Calculated properties

pristine RuAl(110), surface Ru atom (bonded to 6 Al and 4 Ru, and to 2 C of the adsorbate; 0.2 Å above the adsorbate-free surface's top heavy atom) beside reacted MgCp2 (split into C5H5Mg (on Al and Ru) and C5H5 (on Ru)), adsorbate coverage of 1.00 per nm² | RPBE ΔSCF on r2SCAN+rVV10 geometries (remark: its lab check passed, but had no case like this; other products may be lower) | ΔBE(Ru 3d5/2) vs. the substrate peak: 0.30 eV